First-principles data

| compound | symmetry | method | remark | total magnetic moment per atom [μB/atom] |
|---|---|---|---|---|
| Sr2V3O8(OH) | P21/m | r²SCAN+U | - | 0.00 |
| Rb2SrWO5 | Cmcm | DFT (PBEsol) | - | 0.00 |
| potassium ruthenium sulfide K2RuS2 | Immm | r²SCAN+rVV10 | - | 0.00 |
| K-Na-Bi compound K2Na13Bi5 | I4/mmm | r²SCAN+rVV10 | - | 0.00 |
| mercury gold titanium nitride HgAu2Ti4N3 | R-3m | r2SCAN meta-GGA | - | 0.00 |
| europium iridium germanide EuIrGe | Pnma | r2SCAN meta-GGA | - | 0.00 |
| Ca-Pt-Cd compound Ca2Pt2Cd | Immm | r2SCAN meta-GGA | - | 0.00 |
| cesium manganese iodide Cs2MnI4 | P2_1/m | DFT (PBE) | - | 0.00 |
| Fe-Os compound FeOs3 | P6_3/mmc | r2SCAN meta-GGA | - | 0.00 |
| HgTi4TaF4 | Cm | r²SCAN+rVV10 | - | 0.00 |
| Ba2Mn2CuGaP4 | P4_2/nmc | r2SCAN meta-GGA | - | 0.00 |
| sodium yttrium niobium oxide NaY2NbO6 | P2_1/c | r2SCAN meta-GGA | - | 0.00 |
| tantalum selenide Ta3Se2 | P-3m1 | r²SCAN+rVV10 | - | 0.00 |
| LiCa3CCl3 | Pm-3m | r²SCAN+rVV10 | - | 0.00 |
| silver(II) sulphate | C2/c | HSE06 hybrid DFT | - | 0.00 |
| barium mercury selenide BaHgSe2 | Amm2 | r²SCAN+rVV10 | - | 0.00 |
| Li3ZnInSi2 | Pmm2 | r²SCAN+rVV10 | - | 0.00 |
| Fr3AlCl6 | P21/m | r²SCAN+rVV10 | - | 0.00 |
| cesium platinum oxide Cs2PtO3 | Immm | r2SCAN meta-GGA | - | 0.00 |
| Sc5Sn3 | Pbam | r2SCAN meta-GGA | the magnetic order is undecided | 0.29 |
| La-Pt-Ag compound LaPt3Ag2 | P6/mmm | r2SCAN meta-GGA | - | 0.00 |
| sodium vanadium oxide NaV4O8 | Pm | r²SCAN+U | - | 0.00 |
| TlSr(NO2)3 | Cm | r2SCAN meta-GGA | - | 0.00 |
| CuTe2I | C222_1 | r²SCAN+D3 | - | 0.00 |
| (C2H8N)2(Br2)Br2 | P-1 | r²SCAN+rVV10 | - | 0.00 |
| FeScO2(OH)2 | P2_1 | r2SCAN meta-GGA | - | 0.00 |
| dipotassium telluride | Fm-3m | r²SCAN+rVV10 | - | 0.00 |
| FeO | Fddd | r²SCAN+U | - | 0.00 |
| thallium iron chloride Tl3FeCl5 | Cmcm | r²SCAN+U+rVV10 | - | 0.00 |
| chromium niobium oxide Cr3NbO8 | P2 | r²SCAN+U | - | 0.58 |
| Ag4NiO2F | C2/m | DFT (PBEsol) | - | 0.00 |
| AgPbCuMn2Te4 | Fmm2 | r2SCAN meta-GGA | - | 0.00 |